Computed values

* orthorhombic yttrium molybdate [Pba2]: r2SCAN+U shear modulus 32 GPa, Young's modulus 78 GPa